Computed values

Compound	Space group	Case	Functional	Remark	Result
LaCoSnN	P4/nmm, tetragonal	-	N12	doubtful	average volume per atom 18 Å3/atom
C4H5BrN2O	P-1	-3% biaxial strain in the (001) plane	r2SCANh	-	theoretical direct band gap 4.941 eV
TiV5Cr2	I4/mmm, tetragonal	-	PBEsol	-	average volume per atom 13 Å3/atom
LuBiO2	R-3m, rhombohedral	-1.5% uniaxial deformation along [0001]	rMS-RPBEl	-	density of states within about 0.2 eV of the Fermi energy 0.122 states/eV per atom
Cu2GaAlS4	I-4	+3% uniaxial strain along [110]	HSE06	-	c lattice constant 10.29 Å; density 3.849 g/cm³; avg. NN distance r_NN 2.285 Å; min. S–1NN distance 2.261 Å; first-shell S bond distance (max.) 2.357 Å; mean transverse strain ε_trans -1.025 %
CsAuO	I4/mmm, tetragonal	-	CAM-B3LYP	-	bulk modulus 25 GPa
Sc5RhPd4	P4/mmm, tetragonal	+2% biaxial strain parallel to (100)	PBEsol	doubtful	energy relative to the unstrained structure 8.021 meV/atom
NpSO5	-	atomically thin sheet, biaxial in-plane strain ε = +2.4%	PBEsol+U	-	magnetization M 0.1 μB/atom
Ca2SnPbAsP	P4mm, tetragonal	+1% biaxial strain parallel to (001)	SCAN+rVV10	-	theoretical bandgap energy 0.0 eV
Ir2NiCuAl6	Amm2, orthorhombic	at p = 5 GPa	BEEF-vdW	-	reflectivity R(λ = 589 nm) 44.89 %; n at 589 nm 3.121; optical extinction coefficient at a wavelength of 589 nm 2.381; n at 193 nm 1.881; optical extinction coefficient at a wavelength of 193 nm 2.431
Ca4ZnS5	R-3m, rhombohedral	-	r2SCAN	-	average volume per atom 22 Å3/atom
TlPtSbO6	P312, trigonal	-	MACE-MPA-0 (machine-learned potential)	-	average volume per atom 13 Å3/atom
RaCr2Bi2	I4/mmm	-	r2SCAN	-	a 4.878 Å; c lattice constant 12.72 Å; density 8.207 g/cm³; avg. NN distance r_NN 3.043 Å; min. Ra–1NN distance 3.857 Å; first-shell Ra bond distance (max.) 4.008 Å
NbPt3	I4/mmm	-	r2SCAN	-	theoretical bandgap energy 0.0 eV
Mo3Ru2	R-3m, rhombohedral	-	PBEsol	-	enthalpy of formation 0.2 eV atom⁻¹
In6N4PAs	P3m1, trigonal	-	AM05	-	theoretical bandgap energy 0.0 eV
Ac2HfN2S2	I4/mmm, tetragonal	-	SevenNet-l3i5+D3(BJ) (machine-learned potential)	without LO-TO splitting	maximum zone-center phonon frequency (no LO-TO splitting) 575 cm-1
Re5Si	Cmmm, orthorhombic	-	AM05	-	average volume per atom 14 Å3/atom
CaTaO2	C2/m	-	r2SCAN	-	average volume per atom 12 Å3/atom
SrMg2Ta2O8	R3m, rhombohedral	-	r2SCAN-L	-	average volume per atom 14 Å3/atom
AuCuIn2	P-6m2, hexagonal	-	HISS	-	average volume per atom 19 Å3/atom
Bi3InS6	R3m, rhombohedral	-	rev-vdW-DF2	-	enthalpy of formation -0.5 eV atom⁻¹
CoRhCl6	R-3	at 6 GPa	PBEsol	-	magnetization M 0.0 μB/atom
Li2YLuS4	I-4m2	-	r2SCAN	-	average volume per atom 20 Å3/atom
CrRu2	C2/m	-2.4% biaxial strain in the (001) plane	BLYP	-	density of states within about 0.2 eV of the Fermi energy 1.036 states/eV per atom
γ-MoC	-	+2% axial strain along [1-100] at fixed cross-section	BEEF-vdW	-	density of states within about 0.2 eV of the Fermi energy 0.225 states/eV per atom; ⟨v_F⟩ 5.387 10⁵ m/s; energy relative to the unstrained structure 7.777 meV/atom; uniaxial stress (tension positive) 11.66 GPa
Ti5VAlC3	R3m, rhombohedral	+1% uniaxial deformation along [0001]	PET-OMat-S (machine-learned potential)	-	average volume per atom 13 Å3/atom
Sc4P2Se3	C2/m, monoclinic	-	HSE06	-	average volume per atom 23 Å3/atom
Zr2Nb3CrN6	P3m1, trigonal	-	r2SCAN	-	enthalpy of formation -1.3 eV atom⁻¹
Cr3Co4Si	I4/mmm, tetragonal	-	PBEsol	-	density 7.961 g/cm³; avg. NN distance r_NN 2.419 Å; a 3.967 Å; c lattice constant 11.13 Å; mean Cr-site bond distance (CN = 8) 2.424 Å
Ba3HfGeO7	I4mm, tetragonal	-	vdW-DF-cx	-	CBM effective mass 0.60 m_e
ordered Al0.5Ga0.5	Cmcm, orthorhombic	-	WC	-	enthalpy of formation 0.1 eV atom⁻¹